Computed values

The (010) surface of MgCu2SnSe4 (Pmn21) (14.0 Å film) was studied in PET-OMat-S (machine-learned potential), where its surface energy γ equals 0.48 J/m2.

Within HSE06, the (110) surface of TiIrCuAl (F-43m) (4.3 Å film) (remark: doubtful: it includes the strain energy of another functional's geometry) is found to have a surface energy γ of 1.95 J/m2.

The (001) surface of Sr3GeO (Pnma) (14.1 Å film) was studied in PBEsol+D3 (remark: doubtful: it includes the strain energy of another functional's geometry), where its surface energy γ equals 0.98 J/m2.

The (11-20) surface plane of PbAl2ZrO6 (#164) (slab thickness = 5.2 Å) was studied in HISS+SOC (remark: doubtful: it includes the strain energy of another functional's geometry), where its surface energy γ equals 0.65 J/m2.

Within PET-OMAD-S (machine-learned potential), the (001) surface of Ti2Te3 (C2/m) (17.3 Å film) is found to have a surface energy γ of 0.53 J/m2.

The (110) surface of Mg4Cu5Zn (P4/mmm) (4.4 Å film) was studied in SevenNet-0 (machine-learned potential), where its surface energy γ equals 0.81 J/m2.

Within r2SCAN+D3(BJ), the (100) surface of HfSi2C3 (Imm2) (4.8 Å film) is found to have a surface energy γ of 2.51 J/m2.

The (001) surface of Cr2Rh5 (C2/c) (13.5 Å film) was studied in PBEsol, where its surface energy γ equals 2.96 J/m2.

The (100) surface plane of RhPt2B (#59) (slab thickness = 6.9 Å) was studied in HSE06 (remark: doubtful: it includes the strain energy of another functional's geometry), where its surface energy γ equals 2.17 J/m2.

Within PBEsol+SOC, the (110) surface of DyAg2In (Fm-3m) (4.9 Å film) is found to have a surface energy γ of 0.97 J/m2.

Within HISS, the (101) surface of AgCu2Al2 (P4/mbm) (10.3 Å film) (remark: doubtful: it includes the strain energy of another functional's geometry) is found to have a surface energy γ of 1.21 J/m2.

Within r2SCAN, the (110) surface plane of W4Rh5Zn (#123) (slab thickness = 3.9 Å) is found to have a surface energy γ of 2.88 J/m2.

Within optB88-vdW, the (0001) surface plane of MoPt3Pd3 (#176) (slab thickness = 6.7 Å) (remark: doubtful: it includes the strain energy of another functional's geometry) is found to have a surface energy γ of 1.92 J/m2.

The (100) surface of ZrTiO4 (P-421m) (11.8 Å film) was studied in HSE06 (remark: doubtful: it includes the strain energy of another functional's geometry), where its surface energy γ equals 0.93 J/m2.

Within HSE06, the (101) surface plane of WNi3Zn2 (#123) (slab thickness = 5.1 Å) (remark: doubtful: it includes the strain energy of another functional's geometry) is found to have a surface energy γ of 2.24 J/m2.

The (100) surface plane of Mo4Cr3 (#139) (slab thickness = 4.5 Å) was studied in HISS (remark: doubtful: it includes the strain energy of another functional's geometry), where its surface energy γ equals 3.70 J/m2.

Within PBEsol, the (100) surface plane of LuPd2Si (#62) (slab thickness = 3.6 Å) is found to have a surface energy γ of 1.81 J/m2.

The (001) surface plane of Ta2W3Si10 (#12) (slab thickness = 10.2 Å) was studied in LDA (remark: doubtful: it includes the strain energy of another functional's geometry), where its surface energy γ equals 2.45 J/m2.

Within PET-OMat-S (machine-learned potential), the (001) surface plane of In2Se (#63) (slab thickness = 9.0 Å) is found to have a surface energy γ of 0.15 J/m2.

The (100) surface plane of perovskite InCrO3 (slab thickness = 8.0 Å) was studied in PET-OMat-S (machine-learned potential) (remark: not the ground state), where its surface energy γ equals 1.42 J/m2.

Within PET-MAD-S 1.6 (machine-learned potential), the (100) surface of Cu2AlBS4 (I-4) (12.7 Å film) (remark: doubtful: the cells may differ in a second way, such as a distortion that only some of them made, so their differences needn't come from the stated change) is found to have a surface energy γ of 1.09 J/m2.

Within r2SCAN, the (100) surface plane of RbLi2F3 (#139) (slab thickness = 9.6 Å) is found to have a surface energy γ of 0.48 J/m2.

The (10-10) surface plane of AuCoS2 (#166) (slab thickness = 4.8 Å) was studied in PBEsol+SOC, where its surface energy γ equals 0.93 J/m2.

Within MS0, the (010) surface plane of NbCoAl (#62) (slab thickness = 5.8 Å) (remark: doubtful: it includes the strain energy of another functional's geometry) is found to have a surface energy γ of 2.37 J/m2.